Calculated properties

Task: estimate the PET-MAD-S 1.6+D3(BJ) (machine-learned potential) result for hexagonal AsFMgZn (P$\bar{6}$m2).
Answer: volume 18.3 A^3/atom

Q: What does DFT-LDA give for monoclinic CdSnO$_{3}$ (cadmium metastannate) (C2/m) (-1% (010) biaxial strain)?
A: The volume is 13.2 A^3/atom.

Q: What does GGA-PBEsol give for rhombohedral Ba$_{2}$LaO$_{6}$Ta (R$\bar{3}$) (-2% (0001) biaxial strain)?
A: The strain energy is 8.974 meV per atom and the average of the two in-plane principal stresses (tension taken as positive) is -4.268 GPa.

Q: What does HSE03 give for beta-antimony trioxide?
A: The theoretical band gap is 2.60 eV.
Experimentally, it has an optical gap of 3.3 eV (orthorhombic).

Q: What does PW91 give for hexagonal Ga$_{2}$La (P6/mmm)?
A: The DOS near E$_{F}$ (about ±0.2 eV) is 0.540 states/eV per atom and the average band velocity magnitude at E$_{F}$ is 4.662 10⁵ m/s.

Task: estimate the PBEsol+D3(BJ) result for trigonal BiS$_{2}$Sb (P3m1).
Answer: volume 24.4 A^3/atom

Q: What does GGA-PBEsol give for MgScSe<sub>2</sub>I (I-4m2) (+0.75% shear strain between [001] and [100]) (remark: without LO-TO splitting)?
A: The top zone-centre optical mode is 295 cm⁻¹.

Task: estimate the r²SCAN result for triclinic Ge$_{5}$Si$_{5}$Sn$_{2}$ (P1) (under +2.25% shear between [010] and [001]).
Answer: average nearest-neighbor distance ⟨d$_{NN}$⟩ 2.443 angstrom, d$_{min}$(Ge–first shell) 2.402 angstrom and largest Ge–ligand distance in the first coordination shell 2.571 angstrom